Task: estimate the DFT-PBEsol result for a (1 0 0)-oriented monoclinic BaMnAs₂O₈ surface (No. 12) (d_slab = 4.0 Å) (remark: not the ground state).
Answer: ionisation energy 6.49 eV

Task: estimate the DFT (LDA) result for a freestanding sheet of orthorhombic SiTe (No. 36) (number of layers: 1).
Answer: ionisation energy 4.63 eV

Task: estimate the HISS result for a neutral vacant zirconium site (VZr) (next to 4 S and 2 Se) in a sheet of Zr₃S₂Se₄ (27 atoms/cell) (remark: doubtful).
Answer: ionisation energy 7.11 eV

Task: estimate the hybrid DFT (HSE06) result for a (112̄0)-oriented rhombohedral Ga₃AlN₂P₂ surface (No. 160) (d_slab = 8.8 Å).
Answer: ionisation energy 5.51 eV

Task: estimate the HSE06@PBE result for a (112̄0)-oriented rhombohedral KO₃I surface (d_slab = 6.2 Å).
Answer: ionisation energy 7.13 eV

Q: What does optB88-vdW give for a freestanding sheet of tetragonal Cu₂CrS₄ (No. 121) (N = 3 layers)?
A: The ionisation energy is 5.54 eV.

Q: What does BEEF-vdW give for a (0 1 0)-oriented orthorhombic NiYb surface (No. 62) (d_slab = 5.8 Å) (remark: 4f levels left out)?
A: The ionisation energy is 3.40 eV.

Q: What does rVV10 give for a freestanding sheet of monoclinic ZrPtSe₄ (No. 12) (number of layers: 1)?
A: The ionisation energy is 5.40 eV.